Computed values

Task: estimate the r²SCAN result for Ba8Sb [I4/mmm].
Answer: Ba–Sb nearest-neighbor distance 3.75 Å and smallest barium–barium separation d_min 4.04 Å

Q: What does r²SCAN give for V5Ru4Rh [P4/mmm]?
A: The V–Ru nearest-neighbor distance is 2.59 Å and the V–Rh nearest-neighbor distance is 2.63 Å.

Q: What does r2SCAN+rVV10 give for LuAg3Cl6 [R-3]?
A: The Lu–Cl nearest-neighbor distance is 2.58 Å and the Ag–Cl nearest-neighbor distance is 2.62 Å.

Q: What does r²SCAN give for CaMg2AgIn4 [R-3m]?
A: The Ag–In nearest-neighbor distance is 2.96 Å, the Mg–In nearest-neighbor distance is 2.97 Å and the Ca–In nearest-neighbor distance is 3.23 Å.